## VAu5As in P4/mmm
PBEsol+DMFT results
remark: not the ground state
maximum long-time d-shell magnetic moment in the paramagnetic phase: 3.162 Bohr magnetons
max. instantaneous d moment: 3.366 Bohr magnetons

## CsRuO3 in R-3m, lattice parameters set to RbRuO3 values
PBEsol+DMFT results
maximum long-time d-shell magnetic moment in the paramagnetic phase: 0.253 Bohr magnetons
max. instantaneous d moment: 1.611 Bohr magnetons
quasiparticle mass renormalization: 1.250

## Pd2Fe2Co3 in R3m
PBEsol+DMFT results
maximum long-time d-shell magnetic moment in the paramagnetic phase: 2.377 Bohr magnetons
max. instantaneous d moment: 2.679 Bohr magnetons

## K2H4FeS2O10 in P-1
PBEsol+DMFT results
maximum long-time d-shell magnetic moment in the paramagnetic phase: 3.871 Bohr magnetons
max. instantaneous d moment: 3.887 Bohr magnetons

## FeRu4In5 in P4/mmm, under 2.5 GPa pressure
PBEsol+DMFT results
maximum long-time d-shell magnetic moment in the paramagnetic phase: 2.027 Bohr magnetons
max. instantaneous d moment: 2.413 Bohr magnetons

## MnPtNi4 in Cmmm
PBEsol+DMFT results
maximum long-time d-shell magnetic moment in the paramagnetic phase: 3.691 Bohr magnetons
max. instantaneous d moment: 3.830 Bohr magnetons

## B27-TiB
PBEsol+DMFT results
maximum long-time d-shell magnetic moment in the paramagnetic phase: 0.120 Bohr magnetons
max. instantaneous d moment: 1.575 Bohr magnetons
quasiparticle mass renormalization: 1.144

## LaNiSnSi in Cmcm
PBEsol+DMFT results
maximum long-time d-shell magnetic moment in the paramagnetic phase: 0.054 Bohr magnetons
max. instantaneous d moment: 0.984 Bohr magnetons
quasiparticle mass renormalization: 1.097

## Pt4Co2PdNi in Amm2
PBEsol+DMFT results
maximum long-time d-shell magnetic moment in the paramagnetic phase: 1.527 Bohr magnetons
max. instantaneous d moment: 1.896 Bohr magnetons
quasiparticle mass renormalization: 2.665

## Ti6Al2O in P-3m1
PBEsol+DMFT results
maximum long-time d-shell magnetic moment in the paramagnetic phase: 0.224 Bohr magnetons
max. instantaneous d moment: 1.649 Bohr magnetons
quasiparticle mass renormalization: 1.286

## Ca2RhO4 in I4/mmm
PBEsol+DMFT results
maximum long-time d-shell magnetic moment in the paramagnetic phase: 0.388 Bohr magnetons
max. instantaneous d moment: 1.360 Bohr magnetons
quasiparticle mass renormalization: 1.438

## cubic perovskite SrVO3
PBEsol+DMFT results
maximum long-time d-shell magnetic moment in the paramagnetic phase: 0.398 Bohr magnetons
max. instantaneous d moment: 1.577 Bohr magnetons
quasiparticle mass renormalization: 1.631